1. Cu adatom on Al-terminated θ-CuAl2(211), unreconstructed surface, lowest-energy termination: DFT (PBEsol) (remark: the same calculation in r2SCAN missed its lab check on pure metals' adatoms; a lower path may exist; this ideal face wouldn't be stable in equilibrium) migration energy along [-111] 0.99 eV, migration energy barrier transverse to [-111] 1.28 eV
2. diamond cubic Si (space group Fd-3m), Sb on Si's site next to a vacancy of Si, net spin 0 μB at charge +1 and 1 μB at charge 0: DD-r²SCAN (remark: the spin is unsure; other motions may carry the capture; such barriers missed their lab check, and real ones can be far lower) Marcus-theory energy barrier to electron capture, initial charge +1 1.92 eV
3. gas-phase dissociation AlH2(NHMe)⁺ → AlH(NHMe)⁺ + H: ωB97M-V//ωB97X-D3(BJ) (remark: not checked against measurements) ΔE of dissociation at 0 K 1.69 eV
4. pristine CoSi$_{2}$(111) terminated by a complete Si–Co–Si triple layer, surface Si atom (bonded to 3 Co and 2 Si, and to Al of the adsorbate; level with the adsorbate-free surface's top heavy atom; one of 3 alike) beside reacted AlHMe2 (split into CH3Al (on Co and Si), H (on Co and Si) and CH3 (on Si)), adsorbed at an areal density of 0.91/nm²: RPBE ΔSCF on r²SCAN+rVV10 geometries (remark: its lab check passed, but had no case like this; other products may be lower) Si 2p3/2 core-electron binding energy (CEBE) from E$_{F}$ on a scale anchored to one measured line 98.85 eV, XPS chemical shift of Si 2p3/2 from the substrate component -0.65 eV
5. α-cristobalite SiO$_{2}$ (101) with silanol number α$_{OH}$ = 4.9 nm⁻² (single silanols), C atom (bonded to 3 H and Al; C-Al 1.96 Å) of intact adsorbed AlMe3, adsorbed at an areal density of 0.61/nm²: PBEsol ΔSCF on r²SCAN+rVV10 geometries (remark: its lab check passed, but had no case like this) C 1s core ionization energy (relative to the vacuum level of the surface with no adsorbate, calibrated using one experimental peak) 288.49 eV
6. gas-phase reaction CH3CH2SH + SiH(NH2)3 → H2 + Si(NH2)3(SCH2CH3), second reactant: a molecular model of a hydride on nitride; surface modeled: silicon nitride: ωB97M-V//ωB97X-D3(BJ) (remark: not checked against measurements) ΔH$_{r}$(T = 298 K) -55.0 kJ/mol, ΔG of reaction at 100 °C and 1 bar -32.2 kJ/mol, ΔG of reaction at 200 °C and 1 bar -25.9 kJ/mol, ΔG of reaction at 300 °C and 1 bar -20.0 kJ/mol, ΔG of reaction at 400 °C and 1 bar -14.2 kJ/mol
7. first intermediate in the aqueous cleavage of the Si-O bond of Si(OH)3-OSiF3 (a cluster model of SiO2) by water, 3 further explicit waters, in pure water, associative path; at this point: adduct: B3LYP-D4/C-PCM Si(central)–O(leaving) bond length 1.768 Å
8. conversion of NH$_{3}$* and Br* to NH$_{2}$* and HBr* on the mixed Mo–N termination of β-Mo$_{2}$N(001): harmonic transition-state theory on optB88-vdW//rev-vdW-DF2 (remark: the same calculation in rev-vdW-DF2 missed its lab check on barriers) log10 of the reverse rate constant in s⁻¹ at 300 °C, per site at unit coverages 11.9